With PBE0@PBE, we obtain for zinc blende ZnS (F-43m) (-1% biaxial strain in the (001) plane) a computed direct band gap of 4.297 eV. Experimentally, unstrained ZnS (sphalerite, F-43m) has a band gap of 3.6 eV (at Γ).